Simulation summary

Task: estimate the RPBE result for Sn on Co's site next to a vacancy of Co in hcp Co (P63/mmc) (in the lowest form on its migration path).
Answer: local moment on the solute -0.1 μB and change in the total moment from the defect -4.1 μB

Q: What does PBEsol give for Zn on Ti's site next to a vacancy of Ti in α-Ti (P63/mmc) (in the lowest form on its migration path)?
A: The local moment on the solute is 0.0 μB and the change in the total moment from the defect is 0.0 μB.

Q: What does PBEsol give for yttrium on a lattice site (Y_Ni) in cubic Ni (Fm3̄m)?
A: The local moment on the solute is -0.1 μB and the change in the total moment from the defect is -3.6 μB.

Task: estimate the RPBE result for manganese on a lattice site (Mn_Ru) in hcp Ru (P6₃/mmc).
Answer: local moment on the solute 2.2 μB and change in the total moment from the defect 1.4 μB

Task: estimate the RPBE result for nickel on a lattice site (Ni_Rh) in face-centered cubic Rh.
Answer: local moment on the solute 0.0 μB and change in the total moment from the defect 0.0 μB